First-principles data

According to r2SCAN+rVV10, sphalerite-structure ZnO:(Li,Y) with 16.7 at.% Li and 16.7 at.% Y relative to all cations (zero external stress, random alloy modelled by one Zn$_{32}$Li$_{8}$Y$_{8}$O$_{48}$ SQS) has a volume per cation site of 24.30 Å³.
At the PBEsol ΔSCF on r2SCAN+rVV10 geometries level, a C atom (in C5H5; bonded to H and 2 C, and to 2 Cu of the surface) of reacted MgCp2 (split into C5H5Mg (on Cu) and C5H5 (on Cu)) on bare Cu(100) (coverage 0.99 per nm²) (remark: its lab check passed, but had no case like this; other products may be lower) shows a core-level C 1s binding energy (from the Fermi level, calibrated to one measured line) of 284.34 eV.
According to transition-state theory on rev-vdW-DF2//r2SCAN+rVV10, the reaction Fe(CO)5 → Fe(CO)4* + CO (neutral ligand's displacement) on low-cristobalite SiO$_{2}$(101) with 4.9 single silanol groups per square nanometre (slab model with a 1.63 nm² lateral cell) (remark: not checked against measurements) has a log10 of the rate constant of crossing the barrier in s⁻¹ (from the adsorbed state, 300 °C) of 0.0 and a log10 of the rate constant of crossing the barrier in s⁻¹ (from the adsorbed state, 400 °C) of 2.0.
According to r2SCAN+rVV10//rev-vdW-DF2, the reaction Cu(P(CH3)3)(acac)* → Cu(CH3C(O)CHC(CH2)O)(P(CH3)3)* + H* on Al/Cu-terminated θ-CuAl2(101) (acac: acetylacetonate) (remark: this method puts whole depositions too far uphill) has a reaction energy (each species adsorbed separately) of -0.25 eV.
At the CCSD(T)//ωB97X-D3(BJ) level, gaseous MoCpF2 (name: (cyclopentadienyl)difluoromolybdenum) (remark: not checked against measurements; a ground state's spin is unsure) shows a vertical ionization energy of 7.73 eV, an adiabatic ionization energy of 7.09 eV, a vertical electron affinity of 1.13 eV and an adiabatic electron affinity of 1.42 eV.
According to HSE06 on r2SCAN geometries, an O atom (bonded to 2 Ga and 2 Zn; 3.05 Å from the defect) at interstitial H (charge -1; as a hydroxyl; nearest metals Ga at 2.3 Å, Zn at 2.4 Å, Ga at 2.5 Å, Ga at 2.5 Å and Zn at 2.7 Å) in amorphous Ga-Zn-O with Ga:Zn = 2:1 (remark: such values missed their lab check; a learned potential made the glass; metals trap two of the electrons; includes a lasting rearrangement of the glass) has a quadrupole coupling C_Q of ¹⁷O of 2.63 MHz.
At the DFT (PBEsol) level, sulfur-substituted Zn$_{0.67}$Mg$_{0.33}$O in the layered hexagonal structure held planar, with 8.33% of anion sites occupied by S (zero external stress, random alloy modelled by one Zn$_{32}$Mg$_{16}$O$_{44}$S$_{4}$ SQS) (remark: not checked against measurements) shows an energy relative to the wurtzite phase of 99.3 meV per formula unit.
At the DFT-LDA level, rutile TiO2 with 1 Mg for Ti and 2 Sb for Ti in 16 formula units (lowest arrangement found, stress-free, space group Fmm2, the ideal rutile cell's axes a ≤ b, single domain at 0 K and fixed strain) (remark: the same calculation in r2SCAN+rVV10 missed its lab check; the rutile cell can't hold a distortion that may lower it; a very soft mode makes the permittivity uncertain along one axis; functionals disagree on whether it's polar; undoped rutile TiO2 comes out much too soft) shows a lowest principal static permittivity of 476, a middle principal static permittivity of 530 and a highest principal static permittivity of 560.
At the HSE06 ΔSCF on r2SCAN+rVV10 geometries level, a Cl atom (bonded to Si, and to Al of the surface; one of 2 alike) of intact adsorbed SiH2Cl2 on AlN(0001) with 3/4 ML of F (1 ML = one per top-layer Al atom) (1.00 nm⁻² coverage) (remark: its lab check passed, but had no case like this; the slab has an unscreened polarization field; the slab's own field lowers the top's lines by roughly 0.55 eV against the substrate's; at best metastable, as a reacted form is lower; a bond of the surface opens) shows a core-level Cl 2p3/2 binding energy (from the vacuum level of the adsorbate-free surface, calibrated to one measured line) of 206.85 eV.
According to r2SCAN meta-GGA, Br diffusion along the coincidence interface between Rh (111) and the Al-terminated (0001) face of α-Al$_{2}$O$_{3}$ (domain-matched at 3:1 surface unit cells, 30° twist, Al$_{2}$O$_{3}$ carrying strains of -2.2% and -2.2%) (remark: this method missed its lab check; an idealized interface; the cell's two interfaces act on each other across the thin layer) has an energy of the substitutional Br above the most stable state of Br there of 0.50 eV and an energy of the pair of substitutional Br and a vacancy on Rh sites above the most stable state of Br there of 0.00 eV.
According to DD-PBE0, interstitial H in amorphous In-Mg oxide (In:Mg = 5:1) (mean over sites, Fermi level at the conduction band minimum, against ½H2) (remark: a learned potential made the glass; not checked against measurements) has a formation energy (charge +1) of -0.77 eV and a formation energy (charge -1, counting only the hydride at -1) of 1.22 eV.
According to harmonic transition-state theory on optB88-vdW//rev-vdW-DF2, the reaction Rh(EtCp)(cod)* + O* → Rh(cod)* + cyclo[C(CH2CH3)(O)CHCHCHCH]* on Rh(111) precovered with 7.6 O per nm² (1.57 nm² cell, cod: 1,5-cyclooctadiene) (remark: the same calculation in rev-vdW-DF2 missed its lab check on clean surfaces' barriers; includes a transfer of charge that depends on the cell, and is probably overstated; the layer has a lower arrangement that the search missed; the barrier may be too high, as the path starts above the reactants' lowest state; the layer rearranges into a higher form than its reference, and a lower one may exist; the search may have missed a lower arrangement of the layer; the barrier may be too low, as DFT didn't follow the whole path; a lower path may have been missed; DFT didn't follow the whole path; may be too fast, as any rise to the separated fragments isn't counted) has a log10 of the forward rate constant in s⁻¹ (200 °C, per site at unit coverages) of -10.4, a log10 of the forward rate constant in s⁻¹ (300 °C, per site at unit coverages) of -6.3 and a log10 of the forward rate constant in s⁻¹ (400 °C, per site at unit coverages) of -3.5.
According to r2SCAN on HSE06 geometries, F incorporated on the O sublattice paired with Zr incorporated on the Hf sublattice in HfO$_{2}$ (space group Pca2$_{1}$) (charge 0, spin 1/2, on the O site with 3 Hf at a mean 2.10 Å, about C1 symmetry, nucleus: Hf with 7 O at 2.04 to 2.26 Å, 3.48 Å from the atom with the most spin) (remark: the electron may be partly the host's own) has a net spin on the atom (in its Voronoi cell) of 0.008 electrons.
According to rev-vdW-DF2, the reaction Ru(PhEt)(chd)* → Ru(chd)* + PhEt* on Ru(10-15) precovered with 1.2 PhEt per nm² (1.69 nm² cell, PhEt: ethylbenzene, chd: 1,3-cyclohexadiene) (remark: this method missed its lab check on clean surfaces' barriers; the saddle has no imaginary mode on a rigid slab) has an energy of the transition state relative to the gas-phase reactant of -4.77 eV.
At the r2SCAN-D4/SMD//B3LYP-D4 level, HBr-induced splitting of Al(OH)$_{2}$(H$_{2}$O)-NHAl(OH)$_{2}$(H$_{2}$O) (AlN model cluster) at its Al–N bond under aqueous conditions (pathway with the new ligand coordinating to the metal first, 3 additional explicit waters, preformed etchant complex at 1 mol/L) (remark: this method missed its lab check; the change with temperature is unreliable; the metal has fewer neighbors than in many solids, so may react far more easily than its film; the metal may hold too few waters; ωB97M-V's barriers on metals are below measured ones; forms with a further bridge, which can be much lower, were left out) shows a log10 of the Eyring rate per bond in s⁻¹ (80 °C, 1 mol/L of preassociated etchant) of 1.6.
At the ωB97X-D3(BJ) level, gaseous Rh(Me-amd)(NH2)2(CO)2 (Me-amd: N,N'-dimethylacetamidinate) shows a dipole moment of 1.52 D.
According to LAK on r2SCAN geometries, an O atom (bonded to 2 Ga and 1 Zn; 3.48 Å from the defect) at an O vacancy holding one H (charge +1; as H on metal; the missing O was bonded to 1 Ga and 3 Zn; nearest metals Zn at 1.7 Å, Zn at 2.1 Å, Ga at 2.7 Å, Zn at 2.7 Å and Ga at 3.5 Å) in amorphous In-Ga-Zn oxide (In:Ga:Zn = 1:3:6) (remark: such values missed their lab check; a learned potential made the glass; the sign means little, as η is near 1) has a quadrupole coupling C_Q of ¹⁷O of 4.06 MHz.
At the r2SCAN ΔSCF level, an In atom (with a share of the trapped electrons; neighbours O at 2.12, 2.12 and 2.18 Å; nearest metal In at 2.85 Å; 3.11 Å from the defect) at interstitial H (charge -1; as a hydroxyl; nearest metals Zn at 2.4 Å, In at 2.5 Å, Zn at 2.6 Å, In at 2.8 Å and In at 3.1 Å) in amorphous In-Zn-O with In:Zn = 2:1 (remark: not checked against measurements; a learned potential made the glass; metals trap two of the electrons, and in HSE06 such forms are almost never as stable as charge +1; includes a lasting rearrangement of the glass; without the cell's charged background, about 0.2 eV higher per unit of positive charge) shows a core-level In 3d binding-energy shift (relative to its element's mean in the defect-free film) of 0.02 eV.
At the PBE0-D3(BJ) on r2SCAN+rVV10 geometries level, the reaction Si-O + NH3 → Si-NH2 + H-O of one molecule with one Si-O bond in a-HfSiO$_{4}$ (mean of representative bonds, n = 3) (remark: the same calculation in r2SCAN+rVV10 missed its lab check on reaction energies; a learned potential made the glass; the search is unsure in glasses with a metal; at some sites the attacked bond doesn't fully break; at some sites the search may have missed a lower form) shows a reaction energy (from the free gas and the empty glass, negative if favourable) of 0.19 eV.
According to r2SCAN with half a core hole, an O atom (neighbours Ga at 1.93 Å (which has 4 O), Ga at 2.00 Å (5 O), In at 2.17 Å (5 O), In at 2.46 Å (5 O)) in a-In–Ga–Zn–O with cation ratio In:Ga:Zn = 3:2:1 (pristine, quenched model 8, 1 eV broadening, energies calibrated against the measured ZnO peak) (remark: not checked against measurements; a learned potential made the glass) has a peak cross-section of the O K-edge absorption (1st of 3 peaks) of 1.40 Mb, a peak cross-section of the O K-edge absorption (2nd of 3 peaks) of 1.24 Mb and a peak cross-section of the O K-edge absorption (3rd of 3 peaks) of 0.44 Mb.
At the RPBE on r2SCAN geometries level, vanadium incorporated on the Nb sublattice in Nb$_{4}$N$_{3}$ (space group I4/mmm) (lowest of the nonequivalent sites, elemental-reference or zero-vacancy-energy bounds for the rich limits, equilibrium with other compounds disregarded) (remark: not checked against measurements) shows a solution energy (Nb-rich, V from bulk V) of 0.17 eV and a solution energy (N-rich, V from bulk V) of -1.21 eV.
According to r2SCAN+rVV10, the reaction Si-Si + CH3OH → Si-OCH3 + H-Si of one molecule with one Si-Si bond in hydrogenated amorphous silicon carbide (SiC:H) with 42% H (modelled as Si40C44H60) (lowest found in a search over such bonds) (remark: barely checked against measurements; the glass is a bond-switching model; probably about 0.2 eV too low, to judge by coupled cluster on molecules) has a transition-state energy (relative to the free gas and the empty glass) of 1.19 eV.
At the r2SCAN+rVV10 level, a gain peak (mostly the symmetric C-H stretch of CH3 bonded to Si) in the infrared difference spectrum (after less before, reacting groups only, field normal to the surface, 20 cm-1 line width) of the step N-H* + SiMe3(NMe2) → N-SiMe3* + HNMe2 on (10$\bar{1}$0) surface of β-Si$_{3}$N$_{4}$ bearing 4.5 NH$_{2}$ and 4.5 NH per square nanometer (computational cell 1.3 nm² in area) (remark: not checked against measurements; the product may have lower forms) shows an infrared intensity gained (per cell, as that of one line of the same height) of 6.1 km/mol.
According to r2SCAN+rVV10, an α-In2Se3-type monolayer of AlInS2Se (S-Al-Se-In-S from the bottom) (the polar form is the one with its fourfold metal below, uniform polarization reversal at fixed lattice, starting with the fourfold metal below and sixfold above, s is the path length over all atoms) (remark: not checked against measurements) has an electrostatic potential step at s = 2.5 Å (vacuum above minus below) of -0.09 V, an electrostatic potential step at s = 2.87 Å (vacuum above minus below) of 0.51 V, an electrostatic potential step at s = 3.24 Å (vacuum above minus below) of 0.95 V, an electrostatic potential step at s = 3.58 Å (vacuum above minus below) of 1.22 V, an electrostatic potential step at s = 3.97 Å (vacuum above minus below) of 1.43 V and an electrostatic potential step at s = 4.33 Å (vacuum above minus below) of 1.53 V.